Computed values

Within PBEsol on HSE06 geometries, the Ca_Al–Hf_Al complex in α-aluminum(III) oxide (charge +2, spin 1, about C1 symmetry, nucleus: Hf with 6 O at 2.00 to 2.08 Å, part of the defect, 5.36 Å from the atom with the most spin) (remark: the isotropic part lacks core polarization) is found to have a Hf-177 isotropic HFCC of -0.53 MHz and a ¹⁷⁷Hf anisotropic hyperfine parameter b (A∥ = a + 2b) of 0.03 MHz.
Within rev-vdW-DF2//r²SCAN+rVV10, the reaction CoCp2 → Co(C5H5)* + C5H5* (dissociative adsorption) on bare Mo(110) surface (1.12 nm² cell) (remark: r2SCAN+rVV10 missed its lab check on barriers; a higher saddle may lie on the way; crowded by its periodic images; the saddle covers only a later part of the step; the saddle covers only part of the step) is found to have an activation barrier relative to an intermediate of 1.26 eV, a saddle-point energy relative to the separated reactants of -3.20 eV and an Ea,rev of 1.68 eV.